## CHOH* dissociation into CH* and OH* on the ScSi(010) surface
non-spin-polarized r2SCAN+rVV10//rev-vdW-DF2 results
remark: the same calculation in rev-vdW-DF2 missed its lab check; these minima needn't be the lowest
activation barrier of the forward step, referenced to the local minimum just before the saddle point: 0.126 eV
activation energy for the back reaction from the local minimum just after the saddle point: 2.134 eV

## Al(C2H5)Cl* dissociation into AlCl* and C2H5* on the NiAl(100) surface
non-spin-polarized r2SCAN+rVV10//rev-vdW-DF2 results
remark: the same calculation in rev-vdW-DF2 missed its lab check; these minima needn't be the lowest
activation barrier of the forward step, referenced to the local minimum just before the saddle point: 0.197 eV
activation energy for the back reaction from the local minimum just after the saddle point: 0.919 eV

## Ti(CH3)Cl3* → Ti(CH3)Cl2* + Cl* on the (110) surface of Al3Ti
non-spin-polarized r2SCAN+rVV10//rev-vdW-DF2 in VASP results
remark: the same calculation in rev-vdW-DF2 missed its lab check; these minima needn't be the lowest
activation barrier of the forward step, referenced to the local minimum just before the saddle point: 0.620 eV
activation energy for the back reaction from the local minimum just after the saddle point: 0.015 eV

## reaction SiBrN(CH3)2* → SiN(CH3)2* + Br* on tetragonal MoSi2(110)
non-spin-polarized r2SCAN+rVV10//rev-vdW-DF2 results
remark: the same calculation in rev-vdW-DF2 missed its lab check; these minima needn't be the lowest
activation barrier of the forward step, referenced to the local minimum just before the saddle point: 0.009 eV
activation energy for the back reaction from the local minimum just after the saddle point: 0.345 eV